DFT results

Formula & Space group & Theory & Remark & Net magnetic moment [μB/atom] \\
\hline
Dy3(SeO3)4F & P6_3mc, hexagonal & r²SCAN & 4f moments left out & 0.00 \\
RbBO2 (rubidium metaborate) & R-3c, rhombohedral & r²SCAN & - & 0.00 \\
Cu2SiS3 & P42/mnm & r²SCAN & - & 0.00 \\
Mg2SiO4 (magnesium orthosilicate) & R-3, rhombohedral & HSE06 & - & 0.00 \\
Sr3LaBiSe3 & I-43m, cubic & r²SCAN & - & 0.00 \\
elpasolite Rb2NaCrF6 & - & r2SCAN+U & the magnetic order is undecided & 0.30 \\
TiTa2N3 & P-62m & PBEsol & - & 0.00 \\
cubic magnesium germanide & - & r²SCAN & - & 0.00 \\
V7S8 & C2/m, monoclinic & r²SCAN & the magnetic order is undecided & 0.20 \\
ScIrAl2 & Fm-3m, cubic & r2SCAN+rVV10 & - & 0.00 \\
ZrSnSe3 & P2_1/m, monoclinic & rev-vdW-DF2 & - & 0.00 \\
Cs2CuAlCl5F & P-1 & HSE06 & - & 0.00 \\
β-molybdenum digermanide & - & r²SCAN & - & 0.00 \\
Cs4RbCuO3 & C2/m, monoclinic & r²SCAN & - & 0.00 \\
MgNb2O6 & I41/amd & HSE06 & - & 0.00 \\
Tl4AgNb3O14 & R-3m & r²SCAN & - & 0.00 \\